diamond cubic Si (Fd-3m), Au on Si's site next to Te on Si's site, charge 0, spin 1/2, about Cs symmetry, nucleus: Si with 3 Si at 2.32 Å and 1 Au at 2.35 Å, 2.35 Å from the atom with the most spin by r²SCAN on HSE06 geometries -> net spin on the atom (in its Voronoi cell) 0.008 electrons
monoclinic ZrO2(-111) hydroxylated to 4.5 bridged OH groups/nm², surface O atom (bonded to 3 Zr, and to Hf of the adsorbate; 1.0 Å below the adsorbate-free surface's top heavy atom) beside the adsorbed product of the step O-Hf(NMe2)3* + H2O → O-Hf(NMe2)2(OH)* + HNMe2 (earlier: Hf(NMe2)4 binds at O-H and loses NMe2 as HNMe2), adsorbed at an areal density of 0.75/nm² by HSE06 ΔSCF on r²SCAN+rVV10 geometries (remark: its lab check passed, but had no case like this; the product may have lower forms) -> core-level O 1s binding energy (from the vacuum level of the adsorbate-free surface, calibrated to one measured line) 534.67 eV, core-level O 1s binding-energy shift (relative to the substrate's own line) 0.03 eV
zinc blende ZnO with Zr on 4.17% of the cation sites and compensating vacancies on 4.17% of the cation sites, stress-free, one quasi-random Zn44Zr2O48 cell by PBEsol (remark: not checked against measurements) -> lattice constant a 4.544 Å
amorphous HfO2 with a surface fluorine density of 6.7 nm⁻², surface F atom (bonded to Hf; accepting an H bond from N; 1.7 Å below the adsorbate-free surface's top heavy atom) beside intact adsorbed N2H4, adsorbed at an areal density of 0.84/nm² by r²SCAN+rVV10 (remark: one small patch, and a learned potential made the glass; the surface is metastable, as it has a lower form; a bond of the surface opens) -> bond length F-Hf 2.00 Å, hydrogen-bond length from H to its acceptor (accepted from N) 1.98 Å
corundum (Al2O3), lanthanum-germanium pair (La_{Al}–Ge_{Al}), charge +2, spin 1/2, about C1 symmetry, nucleus: Ge with 6 O at 1.87 to 1.94 Å, part of the defect, 5.34 Å from the atom with the most spin by DD-PBE0 on HSE06 geometries -> quadrupole coupling eQVzz/h of ⁷³Ge -5.30 MHz, net spin on the atom (in its Voronoi cell) 0.000 electrons
zinc-blende GaAs (F-43m), Os on Ga's site, net spin 0 μB at charge +1 and 1 μB at charge 0 by DD-r²SCAN (remark: such values missed their lab check) -> emission width at 0 K (electron capture at charge +1) 0.11 eV, emission width at 0 K (hole capture at charge 0) 0.11 eV
CH2CHCH2(ads) → CH2CHCH(ads) + H(ads) on the Pt(111) surface by RPBE//rev-vdW-DF2 -> activation barrier from the adsorbed reactant 0.98 eV
inward H diffusion step at the Ti5Si3(0001) surface terminated by Si and Ti, from the most stable absorbed state of H at depth ≤ 2.15 Å to that at depth 2.15–4.3 Å, at 2.1 atoms/nm², tunneling ignored by BEEF-vdW + harmonic transition-state theory on rescaled rev-vdW-DF2 geometries and vibrations (remark: not checked against measurements) -> log10 of the rate constant in s⁻¹ (200 °C) 8.4, log10 of the rate constant in s⁻¹ (300 °C) 9.2, log10 of the rate constant in s⁻¹ (400 °C) 9.7
O2 dissociation (O2* → 2 O*) on Ru(0001) with 2.9 preadsorbed PF3 per nm², lateral cell area: 1.02 nm² by harmonic transition-state theory on RPBE//rev-vdW-DF2 (remark: an adsorbed state may be short-lived; the saddle is mainly another motion than the bond's breaking) -> log10 of the forward rate constant in s⁻¹ (200 °C) 10.3, log10 of the forward rate constant in s⁻¹ (300 °C) 10.6, log10 of the forward rate constant in s⁻¹ (400 °C) 10.9
the reactant complex of the gas-phase oxidative addition MoBr4 + CH3OH → MoH(CH3O)Br4, triplet by PBE0-D3(BJ)//ωB97X-D3(BJ) (remark: not checked against measurements) -> enthalpy at 298 K relative to the separated reactants -64.7 kJ/mol
InGaZnO4 (P2/m), tungsten-magnesium pair (W_{In}–Mg_{Zn}), Ga and Zn ordered in rows, charge +2, spin 1/2, on the In site with 6 O at a mean 2.19 Å, about C1 symmetry, nucleus: O with 1 W at 2.01 Å, 1 Zn at 2.06 Å and 2 In at 2.22 to 2.24 Å, 2.01 Å from the atom with the most spin, the higher in isotropic coupling's size of 2 such by r²SCAN on HSE06 geometries (remark: sensitive to the k-mesh; in a test radical the isotropic part was over 25% off the all-electron value) -> isotropic ¹⁷O hyperfine coupling a -10.5 MHz, axial ¹⁷O hyperfine coupling b (A∥ = a + 2b) -4.60 MHz
amorphous SiO2 with 1.4 free OH per nm², one impact of a neutral 25 eV H atom, incident along the normal, on a line that passes 0.34 Å from O 0.6 Å below the top and 1.46 Å from Si 1.2 Å below the top, slab at 0 K, depths below the host's highest atom, negative above it by r²SCAN molecular dynamics (remark: one trajectory, not a mean; a learned potential made the glass) -> distance from the projectile to its nearest atom (at 5.2 fs) 1.24 Å, distance from the projectile to its nearest atom (at 6.2 fs) 1.89 Å, distance from the projectile to its nearest atom (at 15.8 fs) 1.72 Å, distance from the projectile to its nearest atom (at 26.4 fs) 1.60 Å, distance from the projectile to its nearest atom (at 37.8 fs) 3.08 Å, distance from the projectile to its nearest atom (at 48 fs) 3.12 Å
Na adatom on Ir(111) by transition-state theory on r²SCAN+rVV10 (remark: this method missed its lab check on barriers; only a scale, as the barrier is under 3 kT) -> rate per path of hopping in the easiest direction (25 °C) 5.6e+11 s⁻¹, rate per path of hopping in the easiest direction (100 °C) 6.5e+11 s⁻¹, rate per path of hopping in the easiest direction (250 °C) 7.8e+11 s⁻¹, rate per path of hopping in the easiest direction (400 °C) 8.6e+11 s⁻¹
initially bare Cu(110), then modified (added Cl: 11.2 per nm²), recoil ejection of Cu from the surface, kick along the outward normal to the Cu atom, which has 3 Cu-Cu and 3 Cu-Cl bonds to the surface and lies 0.84 Å below the highest atom, 0.72 nm² cell at 0 K by r2SCAN (remark: this method missed its lab check on differences between elements' cohesive energies) -> frozen-atom removal energy (to take neutral Cu far away with every atom frozen) 5.15 eV
amorphous In-Zn oxide (In:Zn = 2:1), In atom (bonded to 5 O at 2.07 to 2.20 Å), defect-free, quenched sample 4 by r2SCAN (remark: such values missed their lab check, which had only other elements; a learned potential made the glass) -> quadrupole coupling C_Q of ¹¹⁵In 188 MHz, field-gradient asymmetry η 0.89
cadmium-doped c-BN (F-43m) (Cd on 1.56% of B sites, 1.3×10²¹ Cd atoms per cm³), periodically doped with neutral impurities, r2SCAN cell parameters from before doping, excluding SOC by HSE06 on r²SCAN geometries (remark: not checked against measurements; the valence band edge is ill-defined) -> shift on doping of the lowest level into which the valence band edge splits (majority spin) -0.253 eV, spectral weight of the lowest level into which the valence band edge splits (majority spin) 64 %, shift on doping of the second-lowest level into which the valence band edge splits (majority spin) 0.455 eV, spectral weight of the second-lowest level into which the valence band edge splits (majority spin) 31 %
4H-SiC (P63mc), vacancy-scandium pair (Vac_{C}–Sc_{Si}), hk configuration, C(h) and Si(k) sites, total magnetic moment 0 μ_B for q = +1 and 1 μ_B for q = 0 by HSE06 (remark: such values missed their lab check) -> emission width at 0 K (electron capture at charge +1) 0.37 eV, emission width at 0 K (hole capture at charge 0) 0.39 eV
amorphous oxide of In and Ga in the atomic ratio 2:1, O atom (bonded to 2 In and 2 Ga; 3.01 Å from the defect) at interstitial H (charge -1; as a hydroxyl; nearest metals Ga at 2.4 Å, In at 2.5 Å, In at 2.7 Å, In at 2.7 Å and In at 2.8 Å) by LAK on r²SCAN geometries (remark: such values missed their lab check; a learned potential made the glass; metals trap two of the electrons, and in HSE06 such forms are almost never as stable as charge +1) -> quadrupole coupling C_Q of ¹⁷O 2.42 MHz
one Se atom on free-standing pristine monolayer 1H-WS2 by transition-state theory on RPBE-D3(0) on r²SCAN+rVV10 geometries (remark: not checked against measurements; bonds of the sheet break open; new bonds form within the sheet; the atom probably desorbs more easily than it passes; rough, by a factor of ten or more; no tunnelling) -> log10 of the rate of crossing the barrier through the sheet in s⁻¹ (from where it lands, 25 °C) -116.5, log10 of the rate of crossing the barrier through the sheet in s⁻¹ (from where it lands, 400 °C) -45.1
the aqueous cleavage of the Si-Si bond of Si(SiH3)(OH)2-SiH3 (a cluster model of silicon) by OH⁻, 6 further explicit waters, etchant at 1 mol/L, associative path by ωB97M-V/SMD//B3LYP-D4 (remark: this method missed its lab check) -> gas-phase electronic part of the Gibbs energy barrier at 25 °C 96.7 kJ/mol, continuum solvation part of the Gibbs energy barrier at 25 °C -36.5 kJ/mol, zero-point part of the Gibbs energy barrier at 25 °C -11.9 kJ/mol, thermal enthalpy part of the Gibbs energy barrier at 25 °C -2.4 kJ/mol, entropic (-TΔS) part of the Gibbs energy barrier at 25 °C 7.4 kJ/mol
amorphous Ir36Ta54N10, melt-quenched, atoms at rest by PBEsol + Kubo-Greenwood (remark: the same calculation in r2SCAN missed its lab check on glasses; not fully relaxed; a learned potential made the glass) -> residual resistivity 179 μΩ cm
amorphous oxide of In and Ga in the atomic ratio 1:1, In atom (bonded to 6 O; 3.14 Å from the defect) at an O vacancy (charge +2; the missing O was bonded to 1 In and 2 Ga; nearest metals Ga at 1.8 Å, Ga at 2.3 Å, In at 2.5 Å, In at 3.1 Å and In at 3.4 Å) by r2SCAN (remark: such values missed their lab check, which had only other elements; a learned potential made the glass) -> quadrupole coupling C_Q of ¹¹⁵In -245 MHz, field-gradient asymmetry η 0.57
am-Ga2O3, O atom (bonded to 3 Ga; 2.64 Å from the defect) at an O vacancy holding two H (charge 0; as two H on metals; the missing O was bonded to 3 Ga; nearest metals Ga at 1.7 Å, Ga at 2.1 Å, Ga at 2.9 Å, Ga at 3.2 Å and Ga at 3.5 Å) by LAK on r²SCAN geometries (remark: such values missed their lab check; a learned potential made the glass) -> quadrupole coupling C_Q of ¹⁷O 5.69 MHz
Ta4N5 (I4/m), Cr_{i} diffusion by PBEsol on r²SCAN geometries (remark: not checked against measurements; a lower path may be missing) -> migration barrier (along [001]) 5.03 eV, upper bound on the migration barrier (in all three dimensions) 5.58 eV, solution energy at the highest saddle (against bulk Cr) 6.36 eV
Co_i in amorphous SrTiO3, averaged over the lowest-energy site in each cell by r2SCAN (remark: not checked against measurements; a learned potential made the glass) -> transition level above valence band (+3/+2) 0.82 eV, transition level above valence band (+2/+1) 2.41 eV, transition level above valence band (+1/0) 3.25 eV
Ti2N (P42/mnm), I trapped at a vacancy of N, I next to 8 Ti and 3 N, host Ti displaced off the lattice sites, including the vacancy's formation, I taken from I2 gas, removed N referred to the pure element by r²SCAN+rVV10 on rescaled r²SCAN geometries (remark: not checked against measurements) -> solution energy (without zero-point energy) 10.05 eV, solution energy (with zero-point energy from r2SCAN) 10.08 eV
MgF2(110) facet, reaction Mg(C2H5)* + F* → Mg vacancy + MgF(C2H5)(g) at a top Mg atom (originally bonded to 5 F), A = 1.58 nm² per surface cell by rev-vdW-DF2//r²SCAN+rVV10 (remark: not checked against measurements) -> desorption energy of the etch product 3.96 eV
atomic fluorine adsorbed on suspended monolayer 2H-WS2 subjected to 2% equibiaxial tension by r²SCAN+rVV10 (remark: not checked against measurements) -> formation energy when neutral (from F2 gas) -0.48 eV
gas-phase dissociative electron attachment e⁻ + Hf(OMe)4(PMe3) → Hf(OMe)3(PMe3) + OCH3⁻ by PBE0-D3(BJ)//ωB97X-D3(BJ) (remark: not checked against measurements) -> thermochemical threshold energy at 0 K 3.40 eV
the aqueous oxidation of the Si-Ge bond of SiF3-Ge(GeH3)3 (a cluster model of SiGe) by peracetic acid, 3 further explicit waters, etchant at 1 mol/L, multistep oxidation by r²SCAN-D4/SMD//B3LYP-D4 (remark: this method missed its lab check; ωB97M-V's barriers for Ge and SiGe are far above those from measured etch rates) -> Gibbs energy barrier at 25 °C (largest rise from the reactants or any minimum reached first) 43.0 kJ/mol, log10 of the Eyring rate per bond in s⁻¹ (25 °C, 1 mol/L of etchant) 5.3
the gas-phase ligand exchange Sc(Me-amd)Cp2 + Si2H6 → ScHCp2 + CH3NC(CH3)N(CH3)SiH2SiH3, Me-amd: N,N'-dimethylacetamidinate by ωB97X-D3(BJ) -> transition-state entropy at 298 K and 1 bar (relative to the separated reactants, singlet path, step 1 of 2) -216.8 J/(mol K), zero-point contribution to the transition-state enthalpy (relative to the separated reactants, singlet path, step 1 of 2) 14.7 kJ/mol
gaseous InH3(CO), name: carbonyltrihydridoindium by binary-encounter-Bethe (BEB) theory on G0W0 levels//ωB97X-D3(BJ) (remark: not checked against measurements) -> total electron-impact ionization cross section at 12 eV 0.503 Å², total electron-impact ionization cross section at 15 eV 1.51 Å², total electron-impact ionization cross section at 20 eV 3.17 Å², total electron-impact ionization cross section at 30 eV 5.71 Å², total electron-impact ionization cross section at 50 eV 7.91 Å², total electron-impact ionization cross section at 70 eV 8.45 Å²